orthorhombic NiHoO3 by PBE => bulk modulus 182 GPa
W5TiC6 in R-3m by r2SCAN => bulk modulus 378 GPa
MgThSi in I4/mmm by r2SCAN => bulk modulus 83 GPa
In3AlTe6 in Cm by r2SCAN => bulk modulus 14 GPa
AcAl2Si2 in P4/nmm by r2SCAN => bulk modulus 74 GPa
CoZrP in Pnma by r2SCAN => bulk modulus 206 GPa
Sn3PdCo2Hf3 in P-62m by r2SCAN => bulk modulus 145 GPa
Li4SiO4 in I-42m by r2SCAN => bulk modulus 86 GPa